Computed values

Formula	Space group	lab value	Theory	Remark	Theoretical bandgap [eV]
Ba2Mg3F10	C2/m	-	DD-r2SCANH with spin-orbit coupling	-	12.87
ordered CdSnAs1.5P0.5	C2	-	G0W0 with spin-orbit coupling	-	0.34
Th3In2C	P4132	-	r2SCAN	-	0.00
calcite-type GaBO3	-	-	DD-RSH-CAM with spin-orbit coupling	-	7.99
Nb2BC	Cmcm	-	r2SCAN	-	0.00
LiNbO3-type ZnTiO3	R3c	ZnTiO3 (R-3): band gap = 3.1 eV	DD-RSH-CAM with spin-orbit coupling	-	5.67
Tb7Cu2Te2	Imm2	-	HSE06	4f levels left out	0.00
tetragonal TlSe	-	band gap = 0.74 eV (298 K)	HSEsol	-	0.48
Cu2HgSiSe3S	Cm	-	HSE06	-	1.11
CaNdYBeO5	Pna2_1	-	DD-RSH-CAM	4f levels left out	6.88
MgCd2O3	Cmc21	-	HSE06	-	2.26
Ge2SiAs3	C2/m	-	HSE06	-	1.16
Ba2HfO4	I4/mmm	-	HSE06	-	4.86
Rb2PdCl3F	Amm2	-	HSE06	-	3.21
PbY2Te4	P2/m	-	HSE06	-	1.72
Ag4HgGe2S7	Cc	-	HSE06	-	1.63
B2AsP	P-4m2	-	HSE06	-	1.79
GdScO3	Pnma	-	HSE06	-	6.22
HfTi5N6	C2/m	-	r2SCAN	-	0.00
cristobalite-type PON	I2_12_12_1	-	HSE06	-	6.81
Cu5Mn7O16	C2/m	-	r2SCAN+U	-	0.00
Ge3P4	P-43m	-	HSE06	-	0.78
zinc-blende BeS	-	band gap = 5.5 eV	r2SCAN	-	3.62
CaZrO3	R3c	-	HSE06	-	6.07
Al3AsSe3	Cm	-	an optimally tuned hybrid with spin-orbit coupling	-	2.64
ordered Ba0.5Ca0.5Te2	P4/nbm	-	HSE06	-	0.88
anti-PbCl2-type Cs2Se	-	-	r2SCAN+rVV10	-	2.51
Lu2V2O7	P-1	-	r2SCAN+U	-	0.70
NaBiO2	C2/c	-	HSE06	-	2.19
ZnNiFe4O8	F-43m	Ni0.5Zn0.5Fe2O4 (alloy, Fd-3m): optical gap = 2.02 eV (ceramic, direct, sintered at 700 C)	r2SCAN+U	-	1.39
LuZn3P3	P6_3/mmc	-	HSE06	-	0.91
Gd6IrO12	R-3	-	HSE06	-	2.06